Computed values

At the r²SCAN+rVV10 level, In2MgO6Sn [Pcca, No. 54] shows a volume of 12 Å³ per atom. At the r2SCAN level, Se5Sr3Zr [C2/c, No. 15] shows a volume of 31 Å³ per atom. According to r2SCAN, Al5CoFe3Ru [Pm, No. 6] has a volume of 13 Å³ per atom. According to r2SCAN, ThMn2AlGe [I4mm] has a volume of 19 Å³ per atom.